Calculated properties

* α-Ga2O3 (R-3c) with Al on 1.56% of the Ga sites (6.5×10²⁰ cm⁻³), periodic array of neutral dopants, at the undoped r2SCAN lattice, no spin-orbit coupling: LAK on r2SCAN geometries (remark: the same calculation in HSE06 missed its lab check) theoretical change in the band gap on doping (between the host-like band edges) 0.013 eV
* AlOs (Pm$\bar{3}$m), Ir diffusing by the vacancy mechanism, substitutional on the Os site, paired with V_Os: r²SCAN Bader charge of Ir (in the lowest state) -2.55 e, magnetic moment of Ir (in the lowest state) 0 μB, relaxation volume (in the lowest state) -2.1 Å³, shortest Ir-Al distance (in the lowest state) 2.60 Å, shortest Ir-Os distance (in the lowest state) 2.99 Å
* bare (111)-oriented Ir, band of the bend of CH bonded to two C and Ru (mixed with the C-C stretch of CH bonded to two C and Ru; the 3rd highest in wavenumber of 5 such; 5 modes per cell) at the reacting site after the step Ru(EtCp)2 → C14H17Ru* + H* (Ru(EtCp)2 dissociates at a C-H bond of an ethyl's CH3), slab model with a cell area of 1.0 nm²: r2SCAN+rVV10 (remark: the product may have lower forms) share of the named motion in the band 54 %
* amorphous In-Ga-O with In:Ga = 2:1, In atom (bonded to 5 O and 1 H; to 6 O without the defect; 2.19 Å from the defect) at an O vacancy holding two H (charge +2; as one H on metal and a hydroxyl; the missing O was bonded to 2 In and 2 Ga; nearest metals Ga at 1.9 Å, In at 2.2 Å, In at 2.3 Å, Ga at 3.3 Å and Ga at 3.5 Å): HSE06 on r2SCAN geometries (remark: such values missed their lab check, which had only other elements; a learned potential made the glass) quadrupole coupling C_Q of ¹¹⁵In 312 MHz
* AlCl₃(ads) → AlCl₂(ads) + Cl(ads) over Cl-precovered (5.9 per nm²) Al/Rh-terminated RhAl(110), 1.01 nm² cell: r2SCAN+rVV10//rev-vdW-DF2 (remark: the same calculation in rev-vdW-DF2 missed its lab check on clean surfaces' barriers; the saddle has no imaginary mode on a rigid slab; the layer rearranges into a higher form than its reference, and a lower one may exist) energy of the transition state less that on the clean surface, both relative to the gas 1.63 eV
* AlN(0001), with three F for every four top Al atoms, surface Al atom (bonded to 3 N and F; 1.8 Å below the adsorbate-free surface's top heavy atom) beside intact adsorbed InMe3, coverage 1.00 per nm²: r2SCAN+rVV10 (remark: the slab has an unscreened polarization field; partly dissociated, with a bond stretched by over 18%; at best metastable, as a reacted form is lower; a bond of the surface opens) shortest bond length Al-N 1.86 Å, longest bond length Al-N 1.92 Å, bond length Al-F 1.93 Å
* wurtzite GaN (P6$_3$mc), In–vacancy defect pair (InGa–VGa), charge -2, spin 1/2, about Cs symmetry, nucleus: Ga with 4 N at 1.90 to 1.97 Å, 1.9 Å from the atom with the most spin, mean of 2 alike: HSE06 quadrupole coupling eQVzz/h of ⁶⁹Ga 16.6 MHz, field-gradient asymmetry η 0.25, net spin on the atom (in its Voronoi cell) -0.004 electrons, net s spin on the atom (in its PAW sphere) -0.005 electrons, net p spin on the atom (in its PAW sphere) -0.011 electrons, net d spin on the atom (in its PAW sphere) 0.009 electrons
* interstitial hydrogen in amorphous indium tungsten zinc oxide (In:W:Zn = 3:1:2), 155-atom supercell, sample 3: DD-PBE0 (remark: a learned potential made the glass; the activation energy is too high, to judge by measurements on In-Ga-Zn oxides) long-range migration barrier from the deepest site (charge +1) 1.35 eV
* isolated Cs atom on substrate-free 1H-WSe$_2$ single layer with a same-side Se vacancy pair on nearest-neighbour sites of the upper face, adsorption from the upper side, 79 sheet atoms per supercell: HSE06+rVV10 on r2SCAN+rVV10 geometries highest filled level relative to the vacuum (on the atom's side) -4.12 eV, lowest empty level relative to the vacuum (on the atom's side) -3.29 eV
* aqueous conversion of [Ge(C6H4O2)2(OH)(H2O)]⁻ (octahedral, singlet, ligand bound by 4 phenolic O) to [Ge(C6H4O2)2(OH)]⁻ (trigonal bipyramidal, singlet, ligand bound by 4 phenolic O), balanced by liquid water; ligand, in any protonation state: catecholate: ωB97M-V/SMD//B3LYP-D4 with 12 explicit outer waters and a learned potential's vibrations (remark: not checked against measurements; unsure by about 10 kJ/mol) standard Gibbs energy change at 25 °C 5.0 kJ/mol
* amorphous Ga-Zn oxide (Ga:Zn = 5:1), O atom (bonded to 3 Ga and 1 Zn; 3.96 Å from the defect) at an O vacancy holding one H (charge +1; as H on metal; the missing O was bonded to 3 Ga; nearest metals Ga at 1.9 Å, Ga at 2.0 Å, Ga at 2.3 Å, Ga at 3.4 Å and Ga at 3.4 Å): r²SCAN (remark: such values missed their lab check; a learned potential made the glass) quadrupole coupling C_Q of ¹⁷O 4.18 MHz, field-gradient asymmetry η 0.44
* GaSb (F$\bar{4}$3m), substitutional Fe on the Ga site at the Sb-core 90° Shockley partial, Burgers vector 1/6⟨112⟩, line along ⟨110⟩, glide plane (111), core structure: glide set, with the double-period reconstruction, one defect per 17.3 Å of line: dielectric-dependent r2SCAN hybrid on r2SCAN geometries (remark: the same calculation in r2SCAN missed its lab check in Si; includes the potential of a charged line, which depends on the cell; an electronic state is unsure) binding energy to the dislocation (positive if they attract, charge -1) 0.62 eV
* amorphous In-Zn-O with In:Zn = 1:5, Zn atom (bonded to 4 O; 3.22 Å from the defect) at interstitial H (charge -1; as H on metal; nearest metals Zn at 1.7 Å, In at 1.9 Å, Zn at 2.7 Å, Zn at 2.8 Å and Zn at 3.0 Å): r²SCAN (remark: not checked against measurements; a learned potential made the glass; usually not the lowest form at this charge; includes a lasting rearrangement of the glass; without the cell's charged background, about 0.2 eV higher per unit of positive charge; with the core hole its sign may differ) initial-state Zn 1s binding-energy shift (relative to its element's mean in the defect-free film) -0.25 eV, initial-state Zn 1s binding-energy shift (relative to the same atom without the defect) 0.04 eV
* amorphous In-Zn-O with In:Zn = 2:1, O atom (bonded to 2 In and 1 Zn; 2.96 Å from the defect) at an O vacancy holding one H (charge +1; as H on metal; the missing O was bonded to 4 In; nearest metals In at 1.9 Å, In at 2.4 Å, In at 2.4 Å, In at 2.8 Å and Zn at 3.5 Å): LAK on r2SCAN geometries (remark: such values missed their lab check; a learned potential made the glass) quadrupole coupling C_Q of ¹⁷O 4.10 MHz
* α-quartz SiO2 (P3221), Ga on Si's site next to P on Si's site, in its lowest form at each charge: DD-r2SCAN (remark: not checked against measurements) relaxation volume (charge 0) 1.2 Å³, slope of the formation energy with tensile biaxial strain in the (001) plane (charge 0) -8 meV/%, slope of the formation energy with tensile strain under uniaxial stress along [100] (charge 0, minimum over orientations) -28 meV/%, slope of the formation energy with tensile strain under uniaxial stress along [100] (charge 0, maximum over orientations) 27 meV/%
* amorphous In-Ga-Zn-O (In:Ga:Zn = 2:3:1), Zn atom (bonded to 3 O; to 4 O without the defect; 3.52 Å from the defect) at an O vacancy with one H 6.0 Å away (charge -1; as H on metal; the missing O was bonded to 1 In and 2 Ga; the metals nearest to the vacant site are In at 2.0 Å, Zn at 2.3 Å, Ga at 2.5 Å, Ga at 3.0 Å and In at 3.1 Å): r²SCAN (remark: not checked against measurements; a learned potential made the glass; it may ionize in a larger cell; metals trap two of the electrons, and in HSE06 such forms are almost never as stable as charge +1; without the cell's charged background, about 0.2 eV higher per unit of positive charge; with the core hole its sign may differ) initial-state Zn 1s binding-energy shift (relative to its element's mean in the defect-free film) 0.73 eV, initial-state Zn 1s binding-energy shift (relative to the same atom without the defect) 0.35 eV
* ferroelectric orthorhombic HfO$_2$, F–Y defect pair (FO–YHf), ground-state configuration in each charge state: r²SCAN (remark: one charge would lose its carrier to a band; not checked against measurements) transition level above valence band (+1/0) -0.14 eV, pressure coefficient of the transition level's height above the valence band (+1/0) -4 meV/GPa, pressure coefficient of the transition level's depth below the conduction band (+1/0) 15 meV/GPa
* Zr in place of one Pt atom 1.0 Å below the Si-terminated PtSi(011) surface, axes b < a < c: r2SCAN+rVV10 on rescaled rev-vdW-DF2 geometries (remark: the same calculation in rev-vdW-DF2 missed its lab check on pure metals) substitution energy (Zr taken from solid Zr, Pt returned to solid Pt) 0.39 eV, segregation energy (from the like site 4.0 Å deep, negative if this site is favored) -0.29 eV
* Si0.5Ge0.5(100)-(2×1), with one F on each dimer atom, etch step (*GeF)(*Si)2SiF + F(g) → (*GeF)(*Si)SiF2 + *Si• (F• breaking the Si-Si back bond), at a site where one Si atom starts bonded to F at 1.59, Si at 2.35, Si at 2.36, Ge at 2.47 Å, 1.22 nm² cell: r2SCAN+rVV10 (remark: its electronic state is in doubt; one random arrangement of the alloy) length of the new Si-F bond in the product 1.59 Å
* slab model of the antipolar orthorhombic Pbca Hf$_{0.5}$Zr$_{0.5}$O$_2$ (211) surface (free-standing, 5 cation layers), indexing basis (a, b, c) = (10.0, 5.2, 5.1) Å, interleaved Hf and Zr planes, ε$_∥$ = +1.5% (biaxial), both faces bare: PBEsol on r2SCAN+rVV10 geometries (remark: not checked against measurements; it may have no barrier to the lower form; only metastable) surface energy (mean of both faces, relative to the equally strained crystal) 1.31 J/m², energy relative to the bulk monoclinic (P21/c) phase without strain 440.5 meV per cation, magnitude of the difference between its faces' vacuum levels 0.04 eV
* shorted metal-ferroelectric-metal structure of Pca2_1 Hf$_{0.5}$Zr$_{0.5}$O$_2$(001) with W(110) as top and bottom electrodes, 8 cation planes thick, ordered alloy, bcc W strained to fit the film, abrupt single-domain model, polarization counted from cubic fluorite, with Mg in place of all the outermost cations and 1 O removed for each outermost cation at its top interface, at the bottom electrode: RPBE on r2SCAN+rVV10 geometries (remark: the same calculation in r2SCAN+rVV10 missed its lab check; includes any change in the interface's bonding) change in the electron barrier on polarization switching (pointing away from the electrode minus toward it) -0.30 eV
* monoclinic Ga$_2$O$_3$, Ta replacing Ga (TaGa), Ga_oct site, defect charge +2: HSE06 (partly with r2SCAN force constants) + T-matrix (remark: not checked against measurements; the defect's scattering is probably a little low; a charged defect's resonance can depend on the cell's size) lowest resonant phonon-scattering frequency (sharp or broad, from the scattering phase shifts) 2.3 THz
* the gas-phase dissociation Cu(acac)(PMe3)⁺ → Cu(acac)⁺ + PMe3, acac: acetylacetonato: ωB97M-V//ωB97X-D3(BJ) (remark: not checked against measurements; the double hybrid and the other functionals disagree) dissociation energy at 0 K 2.85 eV
* shorted metal-ferroelectric-metal structure of Pca2_1 HfO$_2$(001) with W(110) as top and bottom electrodes, 8 cation planes thick, bcc W strained to fit the film, abrupt single-domain model, polarization counted from cubic fluorite, with 1/2 H added for each outermost cation at its top interface: r2SCAN+rVV10 (remark: not checked against measurements) difference between the polarities in the two interfaces' mean electron barrier (polarized up minus down) -0.16 eV, energy difference between the polarities (polarized up minus down) -0.11 J/m², voltage on the top electrode that makes both polarities equally stable (to first order) 0.09 V